crystal & symmetry & system & functional & remark & result \\
\hline
hexagonal Sc4C2SSe & P-6m2, hexagonal & N incorporated on the C sublattice, 1 out of 8 & MACE-MPA-0 (machine-learned potential) & - & energy of substitution -2.26 eV \\
rhombohedral calcium selenide (Ca4Se3) & R-3m, rhombohedral & (10-11) surface plane, slab thickness = 10.6 Å & DFT-PBEsol & doubtful: the cells may differ in a second way, such as a distortion that only some of them made, so their differences needn't come from the stated change & average DOS within approximately ±0.2 eV of the Fermi level 0.360 states/eV per atom \\
hexagonal MoIr3 intermetallic & P63/mmc, hexagonal & Cr incorporated on the Ir sublattice, 1 out of 18 & DFT-PBEsol & - & average DOS within approximately ±0.4 eV of the Fermi level 0.582 states/eV per atom \\
tetragonal AuGeP2 & I-42d, tetragonal & (110) surface plane, slab thickness = 7.8 Å & DFT-PBEsol & - & surface energy per unit area 0.62 J m⁻² \\
monoclinic MgYPd4Pb2 intermetallic & C2/m, monoclinic & - & DFT-r2SCAN & - & a 8.231 Å; b 4.744 Å; length of lattice vector c 8.255 Å; ρ 10.41 g cm⁻³; average nearest-neighbor distance 2.815 Å; average bond length from Pb to its 14 closest atoms 3.107 Å \\
BeCdHgTe3 & Cm & - & GLLB-SC & - & electron effective mass m* 0.10 m₀ \\
orthorhombic ruthenium boride (RuB) & Immm, orthorhombic & - & DFT-HSE06 & - & average DOS within approximately ±0.4 eV of the Fermi level 0.233 states/eV per atom \\
trigonal Nb3Si5C8 & P3m1, trigonal & Sb incorporated on the Si sublattice (site 5 of 5), with 6.67% antimony & BEEF-vdW & - & average DOS within approximately ±0.4 eV of the Fermi level 0.354 states/eV per atom \\